[DFT-HSE06] La2CuScTe5 (Cmc21): calculated minimum vertical gap between the valence and conduction bands = 0.67 eV, calculated electronic band gap E_g with SOC included = 0.51 eV, calculated lowest direct energy gap with spin–orbit effects = 0.51 eV
[r²SCAN+U] vanadomalayaite (CaVSiO5): d ln μ/d ln V of the magnetic moment μ = 0.29, bulk modulus = 138 GPa
[DFT-r2SCAN] K2UW2O10 (Pnma): average Bader volume per K atom = 20.0 Å³, average Bader volume per U atom = 14.3 Å³, average Bader volume per W atom = 9.0 Å³, average Bader volume per O atom = 15.6 Å³
[DFT-r2SCAN] MnIrZn2 (Fm-3m): partial DOS of Mn 3d states at E_F per eV and Mn atom = 0.27, partial DOS of Ir 5d states at E_F per eV and Ir atom = 0.31, partial DOS of Zn 3d states at E_F per eV and Zn atom = 0.008